Calculated properties

formula & symmetry & case & method & result \\
\hline
cubic TaSn$_2$ScO$_6$ & Fm-3m, No. 225 & - & hybrid DFT (HSE06) & ΔH$_f$ -2.3 eV atom⁻¹ \\
Y3Sc3Al2N8 & R3m & - & DFT (PBEsol) & ΔH$_f$ -1.7 eV atom⁻¹ \\
niobium disulfide & - & nanosheet, uniaxial strain of +2% in the sheet plane, transverse to the shortest primitive vector, no Poisson relaxation & MS2 & density of electronic states g(E) within roughly 0.2 eV on either side of the Fermi level 0.651 states/eV per atom \\
tetragonal GaNi$_2$Ti & P4/mmm, No. 123 & (001) in-plane biaxial strain of -0.8% & hybrid DFT (HSE06) & theoretical E$_g$ 0.0 eV \\